Calculated properties

Task: estimate the HSE06 result for hexagonal Hf₄C₂SbP (#187).
Answer: lowest zone-center optical phonon frequency (negative if imaginary) 71.80 cm⁻¹